Calculated properties

RuO2 [P42/mnm], -3% biaxial strain in the (001) plane
functional: PET-MAD-S 1.6 (machine-learned potential)
energy relative to the unstrained structure: 25.05 meV per atom
⟨σ∥⟩ (tension positive): -13.45 GPa

tetragonal germanium dioxide, (001) biaxial strain, ε = +0.5%
functional: rigid-ion Morse (force field)
energy relative to the unstrained structure: 0.721 meV per atom
⟨σ∥⟩ (tension positive): 2.429 GPa

cubic gallium arsenide, uniaxial [110] strain of -1.2%
functional: GFN1-xTB (tight binding)
energy relative to the unstrained structure: 0.828 meV per atom
applied uniaxial stress (σ > 0 for tension): -0.951 GPa

alpha-Ta2C [P-3m1], -3.6% biaxial strain in the (0001) plane
functional: PET-MAD-S 1.6 (machine-learned potential)
energy relative to the unstrained structure: 52.36 meV per atom
⟨σ∥⟩ (tension positive): -17.71 GPa

tetragonal lithium indium oxide, (001) biaxial strain, ε = +1%
functional: PET-OMAD-S (machine-learned potential)
energy relative to the unstrained structure: 1.574 meV per atom
⟨σ∥⟩ (tension positive): 2.228 GPa

B2 cobalt aluminide, (111) biaxial strain, ε = +1.5%
functional: EAM (force field)
energy relative to the unstrained structure: 4.249 meV per atom
⟨σ∥⟩ (tension positive): 3.320 GPa

InBN2 [#115], (001) biaxial strain, ε = -1%
functional: PBE+D3
energy relative to the unstrained structure: 2.499 meV per atom
⟨σ∥⟩ (tension positive): -3.768 GPa

delafossite copper aluminum oxide [#166], +1.5% uniaxial deformation along [11-20], cell otherwise fixed
functional: PBEsol
energy relative to the unstrained structure: 1.827 meV per atom
applied uniaxial stress (σ > 0 for tension): 4.278 GPa

zinc-blende cadmium sulfide, uniaxial [111] strain of +2.4%
functional: PBE+D4
energy relative to the unstrained structure: 2.941 meV per atom
applied uniaxial stress (σ > 0 for tension): 1.582 GPa

zinc-blende beryllium telluride, uniaxial [111] strain of +1%
functional: CHGNet 0.3.0+D3(BJ) (machine-learned potential)
energy relative to the unstrained structure: 0.740 meV per atom
applied uniaxial stress (σ > 0 for tension): 0.901 GPa

zinc-blende aluminum phosphide, (001) biaxial strain, ε = -4.5%
functional: SCAN
energy relative to the unstrained structure: 39.55 meV per atom
⟨σ∥⟩ (tension positive): -7.221 GPa

rhombohedral aluminum carbide, (0001) biaxial strain, ε = +0.5%
functional: MACE-MPA-0 (machine-learned potential)
energy relative to the unstrained structure: 0.704 meV per atom
⟨σ∥⟩ (tension positive): 1.897 GPa

rock-salt MgSe [Fm-3m], +5.4% shear strain between [110] and [001]
functional: SevenNet-l3i5 (machine-learned potential)
energy relative to the unstrained structure: 7.054 meV per atom
τ: 2.027 GPa

zinc-blende ZnS, +2.4% (001) biaxial strain, out-of-plane dimension fixed
functional: SevenNet-0 (machine-learned potential)
energy relative to the unstrained structure: 10.86 meV per atom
⟨σ∥⟩ (tension positive): 3.411 GPa

SiGe [#164], +3.6% uniaxial deformation along [0001], cell otherwise fixed
functional: rSCAN
energy relative to the unstrained structure: 16.45 meV per atom
applied uniaxial stress (σ > 0 for tension): 6.610 GPa

wurtzite GaN [P63mc], +1.5% biaxial strain in the (0001) plane
functional: GFN1-xTB (tight binding)
energy relative to the unstrained structure: 3.810 meV per atom
⟨σ∥⟩ (tension positive): 3.059 GPa

rock-salt TaC [Fm-3m], +1.6% biaxial strain in the (001) plane
functional: MACE-MPA-0 (machine-learned potential)
energy relative to the unstrained structure: 14.01 meV per atom
⟨σ∥⟩ (tension positive): 12.12 GPa

boron nitride (BN) [#42], (010) biaxial strain, ε = +1%
functional: vdW-DF-cx
energy relative to the unstrained structure: 5.848 meV per atom
⟨σ∥⟩ (tension positive): 10.38 GPa

zinc-blende gallium phosphide [#216], (001) biaxial strain, ε = +1.6%
functional: GFN1-xTB (tight binding)
energy relative to the unstrained structure: 3.711 meV per atom
⟨σ∥⟩ (tension positive): 1.619 GPa

In [I4/mmm], +1.5% biaxial strain in the (001) plane
functional: PET-OMAD-S (machine-learned potential)
remark: doubtful
energy relative to the unstrained structure: 0.234 meV per atom
⟨σ∥⟩ (tension positive): 0.099 GPa

platinum (Pt) [#225], (001) biaxial strain, ε = -1.5%
functional: SevenNet-l3i5 (machine-learned potential)
energy relative to the unstrained structure: 4.394 meV per atom
⟨σ∥⟩ (tension positive): -3.112 GPa

beryllium carbide (Be2C) [#225], (001) biaxial strain, ε = +0.8%
functional: PBE
energy relative to the unstrained structure: 1.216 meV per atom
⟨σ∥⟩ (tension positive): 4.542 GPa

alpha-Zr2N2S, (0001) biaxial strain, ε = -1.5%
functional: CHGNet 0.3.0 (machine-learned potential)
energy relative to the unstrained structure: 4.095 meV per atom
⟨σ∥⟩ (tension positive): -3.194 GPa

rock-salt NbC [Fm-3m], +1.2% uniaxial strain along [110]
functional: PET-OMAD-S (machine-learned potential)
energy relative to the unstrained structure: 1.392 meV per atom
applied uniaxial stress (σ > 0 for tension): 3.479 GPa

NaNCO [#160], (11-20) biaxial strain, ε = +2%
functional: PET-OMat-S (machine-learned potential)
energy relative to the unstrained structure: 2.269 meV per atom
⟨σ∥⟩ (tension positive): 1.199 GPa

SiSn [P-6m2], -1.6% biaxial strain in the (0001) plane
functional: PBE+D3(BJ)
energy relative to the unstrained structure: 6.496 meV per atom
⟨σ∥⟩ (tension positive): -2.454 GPa

Zn2SSe [#156], (0001) biaxial strain, ε = +0.8%
functional: PBE
energy relative to the unstrained structure: 0.852 meV per atom
⟨σ∥⟩ (tension positive): 1.025 GPa

antifluorite lithium telluride, uniaxial [111] strain of +1.2%
functional: PET-MAD-S 1.6 (machine-learned potential)
energy relative to the unstrained structure: 0.573 meV per atom
applied uniaxial stress (σ > 0 for tension): 0.625 GPa

GeSi3 [#115], shear strain of +3% between the [110] and [001] directions
functional: Tersoff (force field)
energy relative to the unstrained structure: 4.005 meV per atom
τ: 2.082 GPa

wurtzite cadmium selenide [#186], (0001) biaxial strain, ε = -3%
functional: Stillinger-Weber (force field)
energy relative to the unstrained structure: 18.64 meV per atom
⟨σ∥⟩ (tension positive): -3.736 GPa

ZnMgSSe [#25], (010) biaxial strain, ε = +0.8%
functional: PET-OMat-S (machine-learned potential)
energy relative to the unstrained structure: 0.960 meV per atom
⟨σ∥⟩ (tension positive): 0.800 GPa

rock-salt titanium carbide [#225], (001) biaxial strain, ε = +1.6%
functional: PET-OMat-S (machine-learned potential)
energy relative to the unstrained structure: 8.091 meV per atom
⟨σ∥⟩ (tension positive): 7.661 GPa